Within HSE, an Ag substitutional on Au (site 1 of 3) in intermetallic Ca3Au4 (space group No. 148) (1 in every 16 substituted) is found to have a N(E) within ~0.4 eV of E_F of 0.355 states/eV per atom.

intermetallic La3Pt2CuIn3 (space group No. 189) was studied in GGA-PBEsol, where its N(E) within ~0.4 eV of E_F equals 0.581 states/eV per atom.

intermetallic ScZr12Al3 (space group No. 123) was studied in r2SCAN+rVV10+SOC, where its N(E) within ~0.4 eV of E_F equals 0.993 states/eV per atom.

A neutral Sc vacancy (next to 2 P, 1 S and 3 Se) in Sc4PSe2S (space group No. 10) (32-atom simulation cell) was studied in GGA-PBEsol, where its N(E) within ~0.4 eV of E_F equals 0.397 states/eV per atom.

Within HSE, a neutral S vacancy in Y8GeAs4S3 (space group No. 166) (32-atom simulation cell) is found to have a N(E) within ~0.4 eV of E_F of 0.233 states/eV per atom.

Within r²SCAN, intermetallic BaMgAg (space group No. 62) is found to have a N(E) within ~0.4 eV of E_F of 0.656 states/eV per atom.

Neutral antisite Si on the Ge sublattice in Ti2SiGe (space group No. 47) (32-atom simulation cell) was studied in GGA-PBEsol, where its N(E) within ~0.4 eV of E_F equals 0.638 states/eV per atom.

Within GGA-PBEsol, a neutral Ag vacancy (next to 5 Ag, 5 Al and 2 Y) in intermetallic YAg7Al5 (space group No. 5) (26-atom simulation cell) is found to have a N(E) within ~0.4 eV of E_F of 0.330 states/eV per atom.

Within GGA-PBEsol, a neutral In-on-Ti antisite in Ti3Rh2In3 (space group P-62m) (24-atom cell) is found to have a N(E) within ~0.4 eV of E_F of 0.662 states/eV per atom.

Pb substituting for In (site 3 of 5) in In5N3P2 (space group Cm) (1 in 15) was studied in GGA-PBEsol, where its N(E) within ~0.4 eV of E_F equals 0.122 states/eV per atom.

C substituting for O in La2O (space group P4/mmm) (1 in 8) was studied in r²SCAN, where its N(E) within ~0.4 eV of E_F equals 0.845 states/eV per atom.

Within HSE, intermetallic Au6Sn3Bi (space group No. 36) is found to have a N(E) within ~0.4 eV of E_F of 0.285 states/eV per atom.

Within N12, a neutral La vacancy (site 1 of 2) in La3YSb4 (lanthanum yttrium antimonide) (space group No. 65) (32-atom simulation cell) is found to have a N(E) within ~0.4 eV of E_F of 0.512 states/eV per atom.

La4Al2O (lanthanum aluminum oxide) (space group No. 139) was studied in r²SCAN, where its N(E) within ~0.4 eV of E_F equals 0.826 states/eV per atom, its arithmetic mean of the Voigt and Reuss shear moduli equals 22.63 GPa, its E_VRH equals 59.60 GPa, its elastic tensor component C11 equals 111.5 GPa, its elastic tensor component C12 equals 36.41 GPa and its elastic tensor component C13 equals 35.44 GPa.

Within HSEsol, a Ta substitutional on Ti (next to 8 Ru) in intermetallic Ti3Nb2Ru6Al (space group No. 25) (1 in every 6 substituted) (remark: doubtful: the average over energy may be far from the value at the Fermi level itself, and can even change the other way) is found to have a N(E) within ~0.4 eV of E_F of 0.310 states/eV per atom.

Within LDA, a neutral S vacancy in NpS (space group Pm-3m) (32-atom cell) is found to have a N(E) within ~0.4 eV of E_F of 2.530 states/eV per atom, a spin polarization around the Fermi energy of 78.03 %, a net spin magnetic moment per cell of 70.33 μB and a largest local spin magnetic moment μ_spin of 3.705 μB.